compound, space group, system, method, remark, "distance from the Ni atom to its nearest neighbour, O (charge 0) [Å]", displacement of the Ni atom from the lattice site (charge 0) [Å]
ordered Mg₀.₅Zn₀.₅O, "Pmc2₁, No. 26", "Ni(Zn), an ordered alloy", DD-RSH-CAM, this charge state isn't settled, 1.99, 0.03